When the titanium niobium nitride Ti<sub>3</sub>NbN [Pm-3m] is calculated with PET-OMat-S (machine-learned potential), the softest optical mode frequency at q = 0 (negative if unstable) is 205.2 cm-1.

When Hf<sub>2</sub>FeIr<sub>3</sub> intermetallic [Cmmm] is calculated with PBEsol, the softest optical mode frequency at q = 0 (negative if unstable) is 77.77 cm-1.